Calculated properties

AuGaSe2 in I-42m, (1 0 1) surface, 15.4 Å film; DFT-r2SCAN; electron affinity χ: 4.39 eV
MgPb2I6 in C2/m, sheet, 1 layer; r2SCAN+D3(BJ); electron affinity χ: 3.32 eV
K2Li2SnTe4, (110)-oriented film, about 9 Å thick (on the ordered crystal's own axes); DFT-HSE06; electron affinity χ: 3.85 eV
RhNbO4 in P2/c, (0 0 1) surface, 5.1 Å film; HISS; electron affinity χ: 4.57 eV